* α-cristobalite SiO2(101) surface with a coverage of 4.9 F/nm², etch step (*O)2SiF2 + Cl2(g) → (*O)SiClF2 + *OCl (Cl2 breaking the Si-O back bond; once the site has reacted with 1 HF), 1.63 nm² surface cell: r²SCAN+rVV10 (remark: this method missed its lab check on barriers; a higher saddle may lie on the way; a lower path may exist) reaction barrier measured from the adsorbed initial state 2.69 eV, ETS (relative to separated reactants) 2.41 eV, reverse barrier 1.42 eV, ΔE‡_overall (maximum of Ej − Ei with state j after state i) 2.69 eV
* β-Si3N4(0001) surface with 6.0 NH2 groups and 6.0 NH groups per nm², etch step (*N)2(*NH)Si(OH) + HCl(g) → (*N)2(*NH)SiCl + H2O(g) (HCl replacing OH), 1.50 nm² surface cell: HSE06-D3(BJ)//r²SCAN+rVV10 (remark: r2SCAN+rVV10 missed its lab check on barriers; a higher saddle may lie on the way; a proton is already shared or passed in the adsorbed state) reaction barrier measured from the adsorbed initial state 2.46 eV